## CoFe (Fd-3m, No. 227)
r2SCAN meta-GGA results
remark: doubtful
density of states within about 0.4 eV of the Fermi level: 0.750 states/eV per atom

## Nb5N6 (P6_3/mcm, No. 193), -2% isotropic strain within the (11-20) plane
r2SCAN meta-GGA results
remark: doubtful
density of states within about 0.4 eV of the Fermi level: 0.271 states/eV per atom
energy relative to the unstrained cell: 17.16 meV/atom

## TiSi2C2Sn (P3m1, No. 156)
r2SCAN meta-GGA results
density of states within about 0.4 eV of the Fermi level: 0.410 states/eV per atom

## Nb2WMoS8 (P3m1, No. 156)
PBE+D3(BJ) results
remark: doubtful
density of states within about 0.4 eV of the Fermi level: 0.350 states/eV per atom